{"compound": "Mg4Pb4S7Se", "space_group": "C2/m", "system": "neutral Pb vacancy (site 2 of 2), 32-atom cell", "method": "SCAN", "computed widest DOS gap near the Fermi level EF [eV]": 1.229, "computed E_LUMO − E_HOMO [eV]": 0.000}
{"compound": "Pd₃Ni₅Ge₄", "space_group": "Pm, no. 6", "system": "substitutional Cu impurity at the Pd site (site 1 of 3), site fraction 1/6", "method": "HSE06 hybrid DFT", "substitution energy E_sub [eV]": 0.9}
{"compound": "ordered Cs₀.₂Rb₀.₈Br (001)", "space_group": "I4/mmm, no. 139", "system": "t_film = 17.3 Å", "method": "optB88-vdW", "valence band maximum below the vacuum level [eV]": 6.0}
{"compound": "BaMg₂AgSi", "space_group": "I4mm, no. 107", "system": "neutral missing Ag atom, 25 atoms/cell", "method": "r2SCAN+SOC", "D(E) averaged from about 0.4 eV below to about 0.4 eV above EF [states/eV per atom]": 0.430}
{"compound": "ScZrRuAg", "space_group": "P4mm, no. 99", "system": "neutral antisite Sc on the Zr sublattice, 32 atoms/cell", "method": "HSE06 hybrid DFT", "D(E) averaged from about 0.4 eV below to about 0.4 eV above EF [states/eV per atom]": 0.559}
{"compound": "BeZnSe₂", "system": "(010) surface slab, thickness ≈ 8 Å, indexed as {110} in the underlying cubic cell, Te substituted for the outermost Se", "method": "r2SCAN meta-GGA", "CBM depth below vacuum [eV]": 3.1}
{"compound": "Ba₂Pt (11-20)", "space_group": "R-3m, no. 166", "system": "t_film = 13.5 Å", "method": "TM", "remark": "doubtful: it includes the strain energy of another functional's geometry", "surface formation energy [J/m²]": 0.6}
{"compound": "Mo₂WNi₃P₃", "space_group": "Amm2, no. 38", "method": "HSE06 hybrid DFT", "enthalpy of formation [eV/atom]": -0.5}
{"compound": "Ag4SnSe5", "space_group": "I4/m", "system": "neutral Ag vacancy, 40-atom cell, from the pure elements", "method": "DFT (PBEsol)", "energy of formation [eV]": 0.4}
{"compound": "Sc3RuPt2", "space_group": "P4/mmm", "method": "HSE06 hybrid DFT", "computed electronic band gap [eV]": 0.0}
{"compound": "Mn2Fe2Co3Ni9", "space_group": "Pmm2", "system": "Au substituting for Ni (site 7 of 9), 11.1% Au", "method": "MS0", "D(E) averaged from about 0.4 eV below to about 0.4 eV above EF [states/eV per atom]": 0.464, "spin polarization near EF [%]": -28.08, "net μ_spin per cell [μ_B]": 25.04, "maximum atom-resolved spin moment [μ_B]": 3.735}
{"compound": "RbAgO₂", "space_group": "Pmmm, no. 47", "system": "substitutional N impurity at the O site, site fraction 1/16", "method": "optB86b-vdW", "net μ_spin per cell [μ_B]": 1, "maximum atom-resolved spin moment [μ_B]": 0.583}
{"compound": "CsVCl₆ (010)", "space_group": "C2/m, no. 12", "system": "t_film = 6.9 Å", "method": "HSE06 hybrid DFT", "computed electronic band gap [eV]": 2.1}
{"compound": "Heusler HfPd₂Sn (110)", "space_group": "Fm-3m, no. 225", "system": "t_film = 6.9 Å", "method": "HISS", "vacuum work function [eV]": 4.4}
{"compound": "NbS₂H", "space_group": "R3m, no. 160", "method": "r2SCAN meta-GGA", "harmonic average of the effective mass of holes over crystal directions [m_e]": 0.844}
{"compound": "MgY2Al", "space_group": "P4/mmm", "system": "Zn substituting for Al, 1 in 8", "method": "SG4", "D(E) averaged from about 0.4 eV below to about 0.4 eV above EF [states/eV per atom]": 0.764}